Al2PSb [P-4m2] / DFT (PBEsol) / E_form -0.28 eV/atom